With LAK, we obtain for cubic ordered Hf0.25Zr0.75C (space group Pm-3m, #221) (-2% uniaxial strain along [111]) a density of states within about 0.2 eV of the Fermi energy of 0.097 states/eV per atom.

Calculations on tetragonal TaVN2 (space group P4/mmm, #123) with LDA yield a density of states within about 0.2 eV of the Fermi energy of 0.780 states/eV per atom, a spin polarization ratio near the Fermi energy of 10.54 % and a highest spin magnetic moment among all atomic sites of 0.342 Bohr magnetons.

Calculations on tetragonal Sr2TiMnO6 (space group P4/mmm, #123) (+3% shear strain between [110] and [001]) with LDA (remark: not the ground state; doubtful) yield a density of states within about 0.2 eV of the Fermi energy of 0.115 states/eV per atom and a spin polarization ratio near the Fermi energy of 87.63 %.

With vdW-DF2, we obtain for LaRu3Pb2 (space group P6/mmm) a density of states within about 0.2 eV of the Fermi energy of 1.122 states/eV per atom, a spin polarization ratio near the Fermi energy of -8.38 % and a highest spin magnetic moment among all atomic sites of 0.115 Bohr magnetons.